[RPBE//rev-vdW-DF2] surface reaction CHC(CF3)O_ads → CC(CF3)O_ads + H_ads on single-crystal Rh(211): intrinsic activation energy of the surface step, from the adsorbed reactant = 0.36 eV
[r²SCAN+rVV10//rev-vdW-DF2] *SiH3Cl → *SiH3 + *Cl on Mo3Si(110) (Si-terminated) (remark: the same calculation in rev-vdW-DF2 missed its lab check): intrinsic activation energy of the surface step, from the adsorbed reactant = 0.23 eV, ETS − E(gas-phase reactant) = -1.46 eV
[rev-vdW-DF2] NH3(ads) → NH2(ads) + H(ads) on Mo(110) at a C6H6 precoverage of 1.1 nm⁻², 1.75 nm² cell (remark: this method missed its lab check on clean surfaces' barriers): intrinsic activation energy of the surface step, from the adsorbed reactant = 0.77 eV, reverse barrier height, Eb,rev, from products at infinite separation on the surface = 1.65 eV
[RPBE//rev-vdW-DF2] the reaction Mo(NH)Br* → MoBr* + NH* on Mo/N-terminated β-Mo2N(001) (remark: the surface itself rearranges; a much lower path may exist): intrinsic activation energy of the surface step, from the adsorbed reactant = 1.30 eV
[r²SCAN+rVV10//rev-vdW-DF2] reaction Ir(acac)* → Ir* + acac* on Ir(111), acac: acetylacetonate (remark: the same calculation in rev-vdW-DF2 missed its lab check): intrinsic activation energy of the surface step, from the adsorbed reactant = 1.30 eV
[optB88-vdW//rev-vdW-DF2] reaction Si(CH3)2(N(CH3)2)* → N(CH3)2* + Si(CH3)2* on W(110) (remark: the same calculation in rev-vdW-DF2 missed its lab check): intrinsic activation energy of the surface step, from the adsorbed reactant = 0.70 eV
[rev-vdW-DF2] reaction Ni(tmeda)* → Ni* + tmeda* on Si-terminated NiSi2(111), tmeda: tetramethylethylenediamine (remark: this method missed its lab check): intrinsic activation energy of the surface step, from the adsorbed reactant = 0.48 eV
[rev-vdW-DF2] surface reaction CH2NCH_ads → CH2NC_ads + H_ads on single-crystal Cu(111) (remark: this method missed its lab check): intrinsic activation energy of the surface step, from the adsorbed reactant = 0.87 eV
[optB88-vdW//rev-vdW-DF2] SiHCl(a) → SiH(a) + Cl(a) on CoSi(100)-Co/Si (remark: the same calculation in rev-vdW-DF2 missed its lab check): intrinsic activation energy of the surface step, from the adsorbed reactant = 0.17 eV
[rev-vdW-DF2] CoH(PF3)* → CoH* + PF3* on Si-terminated CoSi2(111) (remark: this method missed its lab check; the barrier may be too low, as DFT didn't follow the whole path): intrinsic activation energy of the surface step, from the adsorbed reactant = 1.51 eV
[rev-vdW-DF2] the reaction RuO(cymene)* → RuO* + cymene* on Ru(0001), cymene: p-cymene (remark: this method missed its lab check; only an estimate, as no saddle converged): intrinsic activation energy of the surface step, from the adsorbed reactant = 1.44 eV
[r²SCAN+rVV10//rev-vdW-DF2] the reaction SiClF3* → SiF3* + Cl* on Si-terminated tetragonal MoSi2(112) (remark: the same calculation in rev-vdW-DF2 missed its lab check): intrinsic activation energy of the surface step, from the adsorbed reactant = 0.68 eV, ETS − E(gas-phase reactant) = 0.37 eV
[RPBE//rev-vdW-DF2] dissociation of adsorbed C2H2 into adsorbed CHC and H on Ni/Si-terminated NiSi(111) at a preadsorbed Si coverage of 13.0 nm⁻², 1.16 nm² cell: intrinsic activation energy of the surface step, from the adsorbed reactant = 1.70 eV, reverse barrier height, Eb,rev, from products at infinite separation on the surface = 1.14 eV, ETS − E(gas-phase reactant) = -0.04 eV, ΔETS relative to the clean surface (gas-phase reference for both) = 0.14 eV
[rev-vdW-DF2] Si3H8(a) → SiH3SiHSiH3(a) + H(a) step on the C49-TiSi2(021) slab terminated by Si (bulk cell with a < c < b) (remark: this method missed its lab check; an adsorbate has partly split; further bonds break past the saddle): intrinsic activation energy of the surface step, from the adsorbed reactant = 0.01 eV
[RPBE//rev-vdW-DF2] reaction Cu(P(CH3)3)(acac)* → Cu(CH3C(O)CHC(CH2)O)(P(CH3)3)* + H* on Al-terminated θ-CuAl2(001), acac: acetylacetonate (remark: a bond is so stretched that an adsorbate may be little more than its pieces; a reactant or product has no intact minimum): intrinsic activation energy of the surface step, from the adsorbed reactant = 1.77 eV
[rev-vdW-DF2] reaction HiPr-amd* → iPr-amd* + H* on Al/Co-terminated CoAl(110), HiPr-amd: N,N'-diisopropylacetamidine, iPr-amd: N,N'-diisopropylacetamidinate (remark: this method missed its lab check; the program warned about an electronic state): intrinsic activation energy of the surface step, from the adsorbed reactant = 0.66 eV
[optB88-vdW//rev-vdW-DF2] CH3OH* → CH3* + OH* step on the ScSi(010) slab with Sc and Si in its terminating layer (bulk axis order c < a < b) (remark: the same calculation in rev-vdW-DF2 missed its lab check; the program warned about an electronic state): intrinsic activation energy of the surface step, from the adsorbed reactant = 0.78 eV
[optB88-vdW//rev-vdW-DF2] the reaction CH2OH* → HCHO* + H* on Si-terminated tetragonal WSi2(112) (remark: the same calculation in rev-vdW-DF2 missed its lab check): intrinsic activation energy of the surface step, from the adsorbed reactant = 0.79 eV
[optB88-vdW//rev-vdW-DF2] NO* → N* + O* on Al/Rh-terminated RhAl(110) (remark: the same calculation in rev-vdW-DF2 missed its lab check): intrinsic activation energy of the surface step, from the adsorbed reactant = 0.29 eV
[r²SCAN+rVV10//rev-vdW-DF2] Ru(CH3)F4* → RuF4* + CH3* on Al-terminated RuAl(100) (remark: the same calculation in rev-vdW-DF2 missed its lab check; further bonds break past the saddle): intrinsic activation energy of the surface step, from the adsorbed reactant = 2.62 eV
[rev-vdW-DF2] elementary step *NbH → *Nb + *H on the Si-terminated (10-12) surface of NbSi2 (remark: this method missed its lab check; the surface itself rearranges): intrinsic activation energy of the surface step, from the adsorbed reactant = 0.44 eV
[RPBE//rev-vdW-DF2] the reaction Ta((CH3)3CNH)(NH3)* → Ta((CH3)3CN)(NH3)* + H* on N-terminated ε-TaN(10-11) (remark: the barrier may be too low, as DFT didn't follow the whole path): intrinsic activation energy of the surface step, from the adsorbed reactant = 0.34 eV
[RPBE//rev-vdW-DF2] the reaction CH2N* → HCN* + H* on Al-terminated γ-TiAl(110): intrinsic activation energy of the surface step, from the adsorbed reactant = 0.76 eV